Computed values

1. orthorhombic yttrium cobaltite: r²SCAN bulk elastic modulus 220 GPa
2. DyCuOSe (P4/nmm, No. 129): r²SCAN bulk elastic modulus 94 GPa
3. Ta4W (I4/m): r²SCAN+rVV10 bulk elastic modulus 223 GPa
4. Zn3Al2 (R-3m, No. 166): r²SCAN bulk elastic modulus 86 GPa
5. Cu3Au7 (P4/mmm, No. 123): PBEsol bulk elastic modulus 172 GPa
6. Hf5VSi4 (P4/m): r²SCAN bulk elastic modulus 151 GPa
7. RbPaO3 (Pm-3m): r²SCAN bulk elastic modulus 143 GPa
8. BeGa2O4 (P21/m, No. 11): r²SCAN bulk elastic modulus 161 GPa
9. TlIBr (Pnna, No. 52): r²SCAN+rVV10 bulk elastic modulus 15 GPa
10. Cu3Mg2SbO6 (R-3c, No. 167): r²SCAN bulk elastic modulus 131 GPa
11. anti-CdCl2-type diyttrium carbide: r²SCAN+D4 bulk elastic modulus 66 GPa
12. pilsenite (Bi4Te3) (R-3m): PBEsol bulk elastic modulus 42 GPa